- rubidium hydrogen sulfide (RbHS) in P2$_{1}$/m: DFT (r2SCAN) mean atomic volume 27 Å³ per atom
- Hf2PtS2Te2Se2 in Cm: r2SCAN+D3(BJ) mean atomic volume 25 Å³ per atom